crystal	space group	system	functional	volume [Å³/atom]
HfTiIr2Si4	Pm, no. 6	-2% uniaxial strain along [010]	rVV10	15
Ga8Te2Se3S3	Cm, no. 8	-	r2SCAN+D3(BJ)	25
zinc-blende GaSb	F-43m	+2.4% biaxial strain in the (110) plane	LDA	29
Ga3PAs2	P3m1, no. 156	-	LDA	21
Ti7Nb2	P-6m2, no. 187	-	PET-OMat-S (machine-learned potential)	17
Ru2CoNi2Si10	R3m, no. 160	-	PET-OMat-S (machine-learned potential)	14
ordered Hf0.5Ti0.5Si2	Amm2, no. 38	-1.5% uniaxial strain along [100]	PBEsol	15
Pb3Ti2SnO9	Pm, no. 6	-1.6% uniaxial strain along [010]	MACE-MPA-0 (machine-learned potential)	15